Computed values

[isotropic Eliashberg theory in r2SCAN] LaRhH3 in Pm-3m, No. 221: superconducting critical temperature T_c (isotropic Migdal–Eliashberg, r2SCAN) = 2.9 K
[GGA-PBEsol] CaHf2N3 in P63/mmc, No. 194, wavelength: 633, thickness: 10: b* (yellowness/blueness) = -18, C*_ab = 18, total solar absorptance of a smooth, flat surface = 59 %, daylight transmittance at a film thickness of 10 nm = 75 %, energy width of the hyperbolic regime = 0.00 eV, polarization-dependent reflectance difference (633 nm) = 14 points
[r2SCAN+rVV10] KAcSiSe4 in P21, No. 4: mean atomic volume = 30 Å³ per atom
[r²SCAN] PdHgCd2 in I4/mmm: magnetic moment = 0.0 μB/atom
[r²SCAN] silver zinc phosphate in I-4, No. 82: density ρ = 4.70 g/cc, formation energy ΔE_cp relative to the most competing phases = 26 meV per atom, cohesive energy = 4.50 eV per atom
[r²SCAN] Cs2SbO2(AsO4) in P21/m, No. 11: density ρ = 4.80 g/cc, formation energy ΔE_cp relative to the most competing phases = -34 meV per atom, cohesive energy = 4.15 eV per atom
[a calculation of effective masses (r2SCAN on HSE06's structure, without spin-orbit coupling)] lead(II) tellurite in R3m, No. 160: smallest principal effective mass of holes = 0.33 m_0, hole effective mass in the heaviest direction = 0.59 m_0, VB1–VB2 splitting at the VBM = 1.92 eV, minimum energy separation to the next conduction band for states near the CBM = 0.34 eV, minimum VB1–VB2 splitting over states near the VBM = 1.82 eV
[GGA-PBEsol] MgCuAl in Imma: density ρ = 4.10 g/cc, density of states at the Fermi level = 0.22 per eV per atom